DFT results

| Crystal | System | Functional | Net spin on the atom (in its Voronoi cell) [electrons] | Net p spin on the atom (in its PAW sphere) [electrons] | Net d spin on the atom (in its PAW sphere) [electrons] |
|---|---|---|---|---|---|
| Ge | interstitial Ti atom (Ti_i), at the measured lattice, charge +1, spin 3/2, about Td symmetry, nucleus: Ge with 4 Ge at 2.44 to 2.45 Å, 4.71 Å from the atom with the most spin, mean of 12 alike | hybrid DFT (HSE06) | 0.004 | -0.002 | 0.001 |